[PET-MAD-S 1.6 (machine-learned potential)] Rb2BaSn2Se4 (C2/m), Sb substituting for Se (6-fold site), 1 in 12: substitutional energy = 1.80 eV